First-principles data

Within r²SCAN, PbSnSTe [P2/m] is found to have a ΔH_f of -0.4 eV atom⁻¹.
MnFeInGa [Pmmm] was studied in SevenNet-l3i5 (machine-learned potential) (remark: doubtful: it relaxed to a cell whose proportions differ from the given one's by over 8%), where its ΔH_f equals 0.1 eV atom⁻¹.
SrPtTeO6 [P312] (biaxial ε_∥ = -4.5%, (0001) plane) was studied in PBEsol, where its lowest optical phonon frequency at Γ (imaginary shown as negative) equals 122.3 cm^-1, its mean high-frequency relative permittivity equals 4.254, its zero-frequency electronic refractive index (directional average) equals 2.063 and its birefringence (n_e − n_o) equals -0.339.
YHBr2 [P63/mmc] (biaxial ε_∥ = -1.2%, (0001) plane) was studied in LDA, where its atomic volume equals 20 Å^3/atom.
YZrSn4 [F-43m] was studied in HSE06, where its atomic volume equals 26 Å^3/atom.
Within r²SCAN+D3(BJ)-ATM, AlGa3N3P [Cm] is found to have a ΔE_mix vs. Cm Ga4N3P and Cm Al4N3P of -4.135 meV/atom.
Within PBEsol, L12 NbRu3 [Pm-3m] (-1% uniaxial strain along [001]) (remark: without LO-TO splitting) is found to have an ω_max(Γ) of 214 cm^-1.
InGa3P3As [Amm2] (-1% uniaxial strain along [001]) was studied in MACE-MPA-0+D3(BJ) (machine-learned potential), where its E_strained − E_unstrained equals 0.506 meV/atom and its uniaxial stress σ (positive in tension) equals -0.720 GPa.
CdTa3B8 [P6/mmm] was studied in HISS+SOC (remark: doubtful: the cell isn't fully relaxed), where its computed bandgap energy equals 0.0 eV.
Within PBEsol, AgAu [P4/nmm] (with the lattice vectors of AgIn) (remark: doubtful) is found to have a Fermi-surface average of v_F of 10.69 10⁵ m/s.
Within PBEsol, TaHfRu6 [P4/mmm] (remark: without LO-TO splitting) is found to have an ω_max(Γ) of 209 cm^-1.
Bi2Sb4O8Te [P-1] was studied in MACE-MPA-0 (machine-learned potential), where its atomic volume equals 23 Å^3/atom.
Within PET-MAD-S 1.6+D3(BJ) (machine-learned potential), ordered Mg0.75Cd0.25O [Imm2] is found to have an atomic volume of 12 Å^3/atom.
Within HSE06, Ti3Ir2NiGa3 [P-62m] is found to have a near-Fermi-level density of states (DOS, window half-width ≈ 0.2 eV) of 0.100 states/eV per atom.
Within HISS, Sn3Ge5 [P-4m2] (-1.5% biaxial strain in the (110) plane) (remark: doubtful) is found to have a computed bandgap energy of 0.4 eV.
Ga2Al3As3Sb2 [Imm2] (+3% biaxial strain in the (001) plane) was studied in mTASK, where its computed direct band gap equals 1.555 eV.
Within r²SCAN, Nb3Mo3Pt2 [R32] is found to have a lowest optical phonon frequency at Γ (imaginary shown as negative) of 75.74 cm^-1.
BaNiGa [P63/mmc] was studied in HSE06, where its near-Fermi-level density of states (DOS, window half-width ≈ 0.2 eV) equals 0.788 states/eV per atom.
Li3VSe2Te2 [Cmm2] (with the lattice vectors of Li3NbSe2Te2) was studied in HISS, where its computed bandgap energy equals 2.4 eV.
Co2CuAl [Fm-3m] (with the lattice vectors of Rh2CuAl) was studied in MACE-MPA-0 (machine-learned potential) (remark: without LO-TO splitting), where its ω_max(Γ) equals 219 cm^-1.
Within HSE06, ScCoFeGe2 [I-4m2] (biaxial ε_∥ = -2.25%, (001) plane) (remark: without LO-TO splitting) is found to have an ω_max(Γ) of 378 cm^-1.
Mg3Hf3Ir3In2Ga [Imm2] was studied in PBEsol, where its compression modulus equals 148 GPa.
Ge3S2Se4 [P-3m1] was studied in rVV10, where its compression modulus equals 38 GPa.
Within r²SCAN, CaAg4P2 [Cmmm] (biaxial ε_∥ = -1.6%, (001) plane) is found to have a largest Ag–ligand distance in the first coordination shell of 2.935 Å and a (001) out-of-plane strain of 1.638 %.